Calculated properties

| crystal | symmetry | method | remark | formation energy from the elements [eV per atom] |
|---|---|---|---|---|
| CsRbAuI | F-43m | GGA-PBEsol | - | -0.88 |
| Rb2Cd2SSe2 | C2/m | mBEEF | - | -1.02 |
| Mg5PdAl | P4/mmm | PET-OMat-S (machine-learned potential) | - | -0.21 |
| Ga5PAs2Sb2 | R3m | GGA-PBEsol | - | -0.21 |
| BaMgBiH | P4/nmm | HSE | - | -0.75 |
| Na2BaS2 | I4/mmm | BEEF-vdW | - | -1.46 |
| BaGa3Al | I4mm | PET-OMAD-S (machine-learned potential) | - | -0.40 |
| MoVSi | P4/nmm | PBEsol+SOC | doubtful: it includes the strain energy of another functional's geometry | -0.42 |
| Ba2LaTaO6 | P21/c | MACE-MPA-0+D3(BJ) (machine-learned potential) | - | -3.33 |
| CuInI4 | I-4 | WC | doubtful: it includes the strain energy of another functional's geometry | -0.57 |
| Cd2HfO4 | Cmmm | r²SCAN | - | -2.23 |
| Ag2CuAsTe4 | I-4 | MACE-MPA-0 (machine-learned potential) | - | -0.04 |
| beta-magnesium silver antimonide | P4/nmm | GGA-PBEsol | - | -0.23 |
| ordered Ta0.75Nb0.25Te2 | R-3m | vdW-DF-cx | - | -0.33 |
| Ti3WAl4 | C2 | r2SCAN+SOC | doubtful: it includes the strain energy of another functional's geometry | -0.27 |
| ZrRh2 | Fd-3m | GGA-PBEsol | - | -0.61 |
| CuGaAl | F-43m | RPA@r2SCAN | - | -0.14 |
| In3AlAs2P2 | P3m1 | PET-OMat-S (machine-learned potential) | - | -0.28 |
| HfZnAl2 | P4/mmm | r²SCAN | - | -0.42 |
| Al6As5Sb | P3m1 | PET-OMat-S+D3(BJ) (machine-learned potential) | - | -0.33 |
| Ga7As2Sb5 | R3m | PET-OMAD-S+D3(BJ) (machine-learned potential) | - | -0.10 |
| LuNbS2O2 | C2 | r2SCAN+D3(BJ) | doubtful: it includes the strain energy of another functional's geometry | -2.36 |
| TlSbF6 | R-3 | HSE | - | -2.37 |
| TiSiO4 | C2221 | HSE | - | -3.04 |
| TiSTe | C2/m | r²SCAN | doubtful: it includes the strain energy of another functional's geometry | -1.17 |
| Ru3PtGeSi3 | P4mm | vdW-DF3-opt2 | doubtful: it includes the strain energy of another functional's geometry | -0.38 |
| Cs2RuBr5Cl | I4mm | r²SCAN | - | -1.37 |
| ZrSnSe3Te | P3m1 | HSE | doubtful: it includes the strain energy of another functional's geometry | -0.87 |
| Ir4S3OCl4 | P3m1 | rVV10 | - | -0.48 |
| PbGe3Si6 | Imm2 | PET-OMAD-S (machine-learned potential) | - | 0.11 |
| AgAlSiTe4 | I-4 | GGA-PBEsol | - | -0.19 |
| NbSnSSe3 | P3m1 | rVV10 | - | -0.46 |